GGA-PBE gives a neutral zirconium vacancy defect in ZrW2 [I4_1/amd] (under -2.4% of biaxial strain in the (001) plane, 24-atom cell) a DOS within ~0.4 eV of EF of 0.747 states/eV per atom.

r²SCAN predicts that a neutral tin vacancy defect (next to 4 Ge) in Sn2SiGe7 [Cm] (30-atom cell) has a DOS within ~0.4 eV of EF of 0.213 states/eV per atom.

LDA gives a neutral In-on-As antisite (next to 2 Al and 2 In) in Al3InSb2As2 [Pmm2] (32-atom cell, from the pure elements) (remark: doubtful: it includes the strain energy of another functional's geometry) a formation energy E_f of 2.17 eV.

LDA gives a neutral Se vacancy in Se [P3121] (27-atom cell) a largest local spin magnetic moment μ_spin of 0.000 μ_B.

GGA-PBE gives the (010) face of CsRbLu2Se4 [C2/m] (10.4 Å film) a surface energy of 0.45 J m-2.

r²SCAN predicts that the (100) face of Cs2S3 [Cmc2_1] (7.6 Å film) has an ionisation energy of 4.28 eV.

HSEsol predicts that Sb substituting for Se in HfSn2S5Se [P3m1] (1 in 4) (remark: doubtful) has a total spin moment per cell of 0.998 μ_B.

LDA gives yttrium-site lead in ScYAlN3 [P3m1] (1 in 4) a cell parameter a of 3.146 Å, a lattice parameter c of 7.750 Å, a ⟨d⟩ from the doped site to its 6 NNs of 2.404 Å and a lattice volume change on a per-atom basis of 0.578 %.

HSE06 gives a two-dimensional crystal of HfSe2 a CBM depth below vacuum of 4.78 eV.

PBE0 gives In4AlSb2As3 [C2] (remark: doubtful: it includes the strain energy of another functional's geometry) an E_mix (ref. In4AlSb5 and In4AlAs5, both I-4) of 14.82 meV per atom.

GGA-PBE gives bismuth-site silicon in CuBi [P6_3/mmc] (1 in 16) (remark: doubtful: the average over energy may be far from the value at the Fermi level itself, and can even change the other way) a DOS within ~0.4 eV of EF of 0.387 states/eV per atom.

r²SCAN+SOC predicts that a neutral titanium antisite on the zirconium site in ZrTi2N3 [I4/mmm] (30-atom cell) has a DOS within ~0.4 eV of EF of 0.406 states/eV per atom.

rev-vdW-DF2 gives a neutral carbon interstitial defect in ω-Zr (36-atom cell, from the pure elements) (remark: doubtful: it includes the strain energy of another functional's geometry) a formation energy E_f of -1.69 eV.

PBE+D4 predicts that HgCd2S2Se [P3m1] has a volume of 26.9 Å³/atom.

r²SCAN gives the (110) face of AgTaS3 [Cmcm] (6.5 Å film) a CBM depth below vacuum of 5.03 eV.

r²SCAN gives the (11-20) face of MnCo [P-6m2] (7.3 Å film) (remark: doubtful) a work function Φ of 4.47 eV.